Q: What does DFT (PBEsol) give for Pb$_3$SeTe$_2$ (space group C2/c, No. 15)?
A: The mean atomic volume is 31.7 Å³/atom.

In the lab, SnO2 (P42/mnm) shows a band gap of 3.7 eV (n-type).
Task: estimate the GLLB-SC result for rutile SnO$_2$ (space group P4$_2$/mnm, No. 136).
Answer: computed lowest direct bandgap 3.097 eV

Q: What does DFT (PBE) give for NiCoRu$_2$Si$_8$ (space group P4mm, No. 99) (at 12 GPa)?
A: The mean atomic volume is 13.2 Å³/atom.

Q: What does LDA (VWN) give for SnGeO$_2$ (space group P4/nmm, No. 129) (+0.75% biaxial strain in the (001) plane)?
A: The computed electronic band gap is 0.95 eV.

Task: estimate the DFT-LDA result for VW2N3 (space group R32) (-1.2% biaxial strain in the (0001) plane).
Answer: density of states N(E) averaged over approximately E$_F$ ± 0.4 eV 0.466 states/eV per atom, strain energy 7.124 meV/atom and average in-plane stress (tensile positive) -10.16 GPa

Q: What does r2SCAN meta-GGA give for HfSiGe$_2$ (space group P$\bar{4}$m2, No. 115)?
A: The lowest Γ-point phonon frequency excluding acoustic modes (imaginary reported as negative) is 40.19 cm⁻¹.

Task: estimate the DFT-LDA result for CaF2-type CoSi$_2$ (+1% biaxial strain in the (001) plane) (remark: without LO-TO splitting).
Answer: maximum zone-center phonon frequency (no LO-TO splitting) 355 cm⁻¹

Task: estimate the DFT (PBEsol) result for Al$_4$Ag (space group P$\bar{6}$m2, No. 187) (-2% biaxial strain in the (11-20) plane).
Answer: unit-cell parameter a 2.858 angstrom, cell length c 22.24 angstrom, mass per unit volume 4.469 g/cc, ⟨d$_{NN}$⟩ 2.760 angstrom, shortest Ag–X distance (X in the first shell) 2.729 angstrom and maximum first-shell bond length around silver 2.945 angstrom

Task: estimate the DFT (PBE) result for V$_4$Rh$_4$Si$_6$Ge (space group I4/mmm, No. 139).
Answer: unit-cell parameter a 12.54 angstrom and cell length c 5.282 angstrom

Task: estimate the MACE-MPA-0 (machine-learned potential) result for Ta8C3N5 (space group Pmm2) (Pmm2 order with 42% unlike pairs).
Answer: mean atomic volume 11.1 Å³/atom

Q: What does DFT (PBE) give for SnNiFe$_2$ (space group Ama2, No. 40)?
A: The N(E$_F$) is 0.763 states/eV per atom, the near-E$_F$ spin polarization is -28.15 % and the largest atomic spin magnetic moment is 2.488 Bohr magnetons.

Q: What does DFT (PBEsol) give for a sheet of WTeSe (+1.5% biaxial strain in its plane)?
A: The E$_{vac}$ − E$_{CBM}$ is 3.65 eV.

Q: What does r2SCAN meta-GGA give for ZnBeS$_2$ (space group R3m, No. 160) (+3% biaxial strain in the (0001) plane) (remark: without LO-TO splitting)?
A: The maximum zone-center phonon frequency (no LO-TO splitting) is 568 cm⁻¹.

Q: What does MACE-MPA-0 (machine-learned potential) give for Ba2HfZrAs4 (space group P4mm)?
A: The mean atomic volume is 31.4 Å³/atom.

Q: What does DFT (PBEsol) give for Fe$_2$Co$_4$GePb (space group P4/mmm, No. 123)?
A: The near-E$_F$ spin polarization is -37.85 % and the largest atomic spin magnetic moment is 2.805 Bohr magnetons.

Q: What does DFT (PBEsol) give for AuBiTe2 (space group P3m1)?
A: The density of states N(E) averaged over approximately E$_F$ ± 0.2 eV is 0.291 states/eV per atom and the Fermi-surface average of v$_F$ is 4.631 10⁵ m/s.

Task: estimate the HSE06@PBE result for AlInSb$_2$ (space group R3m, No. 160) (+6.75% shear strain between [1-100] and [0001]).
Answer: computed electronic band gap 0.49 eV

Q: What does AM05 give for Ru$_2$Sr$_3$O$_7$ (space group I4/mmm, No. 139)?
A: The net spin moment is 0.25 Bohr magnetons per atom.

Task: estimate the r2SCAN meta-GGA result for Re$_2$ZrO$_8$ (space group P$\bar{3}$m1, No. 164).
Answer: computed electronic band gap 0.00 eV

Q: What does RPBE give for MoTiN$_2$ (space group P4/mmm, No. 123)?
A: The density of states N(E) averaged over approximately E$_F$ ± 0.2 eV is 0.574 states/eV per atom and the Fermi-surface average of v$_F$ is 5.422 10⁵ m/s.

Q: What does DFT (PBE) give for Ge$_3$Sc$_2$Se$_3$Te$_3$ (space group C2/m, No. 12) (+1.6% uniaxial strain along [001], other dimensions held)?
A: The hole effective mass (harmonic mean over directions) is 0.356 mₑ, the strain energy is 1.766 meV/atom and the longitudinal stress in uniaxial tension (+) or compression (−) is 1.327 GPa.

As measured, BeO (bromellite, P63mc) has a highest zone-centre phonon of 1097 cm⁻¹ (Raman).
Q: What does DFT (PBEsol) give for BeO (space group P4$_2$/mnm, No. 136) (remark: without LO-TO splitting)?
A: The maximum zone-center phonon frequency (no LO-TO splitting) is 967 cm⁻¹.

Q: What does PET-OMat-S (machine-learned potential) give for Hf$_2$SiN$_3$ (space group C2/m, No. 12)?
A: The compression modulus is 235 GPa.

Q: What does DFT (PBE) give for Ti$_2$SrCaO$_6$ (space group Amm2, No. 38) (-3% biaxial strain in the (001) plane, other dimensions held)?
A: The electron band mass is 0.56 mₑ.